Simulation summary

crystal	theory	remark	step-down diffusion barrier via atomic exchange, relative to the upper-edge site [eV]	Ehrlich–Schwoebel barrier for exchange (step-descent saddle energy minus terrace saddle energy) [eV]
single adatom of Ru at a step of type A (square microfacet) on Ru(0001), its edge row having Sb in every third site	r²SCAN+rVV10	this method missed its lab check on barriers; the adatom is metastable, as it's lower once it enters or rearranges the surface; the program warned about an electronic state; functionals disagree on its spin; the slab's magnetism may be an artefact; the added element's arrangement is assumed	0.436	0.177